Computed values

With binary-encounter-Bethe (BEB) theory on G0W0 levels//ωB97X-D3(BJ), we obtain for gaseous Ge(O)Me2 (name: dimethyloxogermanium) (remark: not checked against measurements) an electron kinetic energy at the ionisation cross-section peak (E$_{peak}$) of 74 eV.
Calculations on the Ca-Sc pair (Ca$_\text{Al}$–Sc$_\text{Al}$) in wurtzite aluminum nitride (#186) (charge 0, spin 1/2, about C1 symmetry, nucleus: Ca with 4 N at 2.18 to 2.23 Å, part of the defect, 2.23 Å from the atom with the most spin) with HSE06 yield a C$_{Q}$(⁴³Ca) of -3.84 MHz, a η$_{EFG}$ of 0.31, a net spin within the atom's Voronoi cell of 0.047 electrons, a net s-electron spin within the atom's projector augmented-wave sphere of 0.004 electrons, a spin-up minus spin-down p occupation in the atom's PAW sphere of 0.014 electrons and a d-projected spin magnetization within the atom's PAW sphere of 0.031 electrons.
With HSE06-D3(BJ)//r²SCAN+rVV10, we obtain for the reaction Ge-H* + SiH3(NiPr2) → Ge-SiH3* + HNiPr2 (ligand exchange on a hydrogen-ended surface) on H-passivated Ge(111), one H per top Ge (1.25 nm² surface cell) (remark: not checked against measurements; a lower path may exist) a forward activation energy, maximum minimum-to-transition-state rise of 0.66 eV, a transition-state energy relative to the separated reactants of 0.08 eV, a ΔE‡_rev, largest rise from a minimum to a saddle of 0.63 eV and a ΔE‡_overall, largest rise from any state to a subsequent one, desorption step included of 0.66 eV.
Calculations on CH3CH(CH3)OH adsorbed on Rh(111) precovered with 1.9 (EtCp) per nm² (1.57 nm² cell) with rev-vdW-DF2 (remark: this method missed its lab check on clean surfaces) yield a ΔE$_{ads}$ (negative for stable adsorption) of -0.68 eV.
With binary-encounter-Bethe (BEB) theory on Hartree-Fock orbitals with an ωB97M-V threshold, we obtain for gaseous SeHF (name: fluorohydridoselenium) (remark: this method missed its lab check) a peak total electron-impact ionisation cross-section of 5.06 Å².
Calculations on an In atom (neighbours O at 2.09, 2.15, 2.21, 2.22, 2.24 and 2.63 Å; nearest metal Zn at 3.13 Å; 5.18 Å from the defect) at an O vacancy holding one H (charge 0; as H on metal; the missing O was bonded to 1 In, 1 Ga and 2 Zn; nearest metals Ga at 1.6 Å, In at 2.0 Å, Zn at 2.6 Å, Zn at 2.7 Å and Zn at 2.7 Å) in amorphous In-Ga-Zn oxide (In:Ga:Zn = 5:1:6) with HSE06 on r²SCAN geometries (remark: not checked against measurements; a learned potential made the glass; it may ionize in a larger cell; this method's Ga and In couplings were 30 to 70% too small in two measured radicals; the isotropic part lacks core polarization; this form is never the stable one in HSE06) yield a ¹¹⁵In hyperfine tensor average (A$_{xx}$ + A$_{yy}$ + A$_{zz}$)/3 of 135 MHz, a principal ¹¹⁵In hyperfine coupling constant of least magnitude of 132 MHz, a ¹¹⁵In HFCC (intermediate-magnitude principal component) of 132 MHz and a principal ¹¹⁵In hyperfine coupling constant of greatest magnitude of 141 MHz.
Calculations on SiH$_{3}$Cl* → SiH$_{2}$Cl* + H* on Si-terminated PtSi(011) (b < a < c) with 15.8 Si nm⁻² preadsorbed (surface cell area 1.58 nm²) with harmonic transition-state theory on r²SCAN+rVV10//rev-vdW-DF2 (remark: the same calculation in rev-vdW-DF2 missed its lab check on clean surfaces' barriers; the surface itself rearranges; the layer rearranges into a lower form than its reference; an adsorbed state may be short-lived; the search may have missed a lower arrangement of the layer) yield a log10 of the reverse rate constant in s⁻¹ at 300 °C, per site at unit coverages of -2.4.
Calculations on H impurity at the fcc Cu Σ9 (114)[1$\bar{1}$0] symmetric tilt GB (interstitial solute, areal density 0.92 nm⁻²) with LAK + Landauer transport (remark: the same calculation in r2SCAN missed its lab check on pure metals' clean boundaries; a lower structure may exist; may not be converged) yield an excess specific resistance relative to the clean boundary of 0.019 fΩ m², an ASR (area-specific resistance) of 0.141 fΩ m², an average electron reflection coefficient of 13.7 % and a ballistic Landauer conductance per unit area of 0.9748 ×10¹⁵ S/m².
Calculations on SiH$_{3}$SiH$_{2}$ on Mo(321) with 10.8 preadsorbed F atoms per nm² (surface cell area 1.11 nm²) with rev-vdW-DF2 (remark: an adsorbed state may be short-lived) yield a shortest interfacial Si–Mo bond, adsorbate Si to surface Mo of 2.58 angstrom, a shortest interfacial H–Mo bond, adsorbate H to surface Mo of 1.84 angstrom, a longest Si–H bond in the adsorbed species of 1.72 angstrom and an intra-adsorbate Si–Si bond length of 2.38 angstrom.
With PBEsol on r²SCAN geometries, we obtain for substitutional Y on the Si site (Y$_\text{Si}$) in nickel disilicide (#225) (remark: not checked against measurements) a defect formation energy of dissolved Y, chemical potentials fixed by bulk Y and bulk Si of 1.03 eV.
Calculations on the Al-Cu pair (Al$_\text{Hf}$–Cu$_\text{i}$) in monoclinic hafnium oxide (charge +1, spin 1/2, about C1 symmetry, nucleus: Hf with 7 O at 2.07 to 2.22 Å and 1 Cu at 2.69 Å, 2.69 Å from the atom with the most spin) with PBEsol on HSE06 geometries yield a net spin within the atom's Voronoi cell of -0.004 electrons.
Calculations on the gas-phase dissociation InMe2(NMe3) → InMe2 + NMe3 with CCSD(T)//ωB97X-D3(BJ) (remark: not checked against measurements) yield a bond strength (BDE, 0 K) of 0.76 eV.
With r²SCAN+rVV10//rev-vdW-DF2, we obtain for MoO$_{2}$Br$_{2}$ on Si-terminated tetragonal MoSi$_{2}$(112) with 6.5 preadsorbed Br atoms per nm² (surface cell area 1.24 nm²) (remark: the same calculation in rev-vdW-DF2 missed its lab check on clean surfaces; the surface itself rearranges; it may split as it lands; the layer has a lower arrangement that the search missed) a ΔE$_{ads}$ (negative for stable adsorption) of -2.35 eV.
Calculations on the band of the bend of OH bonded to Si (mixed with the Si-O stretch of OH bonded to Si; motion of the slab's own bonds; the 2nd highest in wavenumber of 3 such; one mode per cell) at the reacting site after the step Ge-O-H* + HfCl4 → Ge-O-HfCl3* + HCl (earlier: GeCl4 binds at O-H and loses Cl as HCl, then H2O replaces the grafted group's Cl with OH, releasing HCl (three times)) on (101) surface of α-cristobalite SiO$_{2}$ with 4.9 Q³ silanols/nm² (cell area 1.6 nm²) with r²SCAN+rVV10 (remark: not checked against measurements; the product may have lower forms) yield an I$_{IR}$ per cell (E ⊥ surface) of 3.4 km/mol.
Calculations on the reaction SiH3CH3* → CH3* + SiH3* on Si-terminated TaSi2(10-12) precovered with 6.5 I per nm² (1.53 nm² cell) with optB88-vdW//rev-vdW-DF2 (remark: not checked against measurements; the surface itself rearranges; an adsorbed state may be short-lived; the layer rearranges into a higher form than its reference, and a lower one may exist; the search may have missed a lower arrangement of the layer) yield an energy change of the surface reaction, each species adsorbed on its own of 1.71 eV.
With r²SCAN-D4/SMD//B3LYP-D4, we obtain for Ge-H oxidation of the Ge model cluster Ge(GeH$_{3}$)$_{3}$-H by ClO⁻(aq) (one-step oxidation pathway at c$_{etchant}$ = 1 M, model with 3 additional explicit H₂O) (remark: this method missed its lab check; the change with temperature is unreliable; B3LYP-D4 and ωB97M-V disagree, so the saddle may be misplaced; only the oxidant's O transfer was searched, and its Cl transfer may be much faster; ωB97M-V's barriers for Ge and SiGe are far above those from measured etch rates) a log10 of the Eyring rate constant per bond (s⁻¹) at 80 °C and 1 M etchant of 2.9.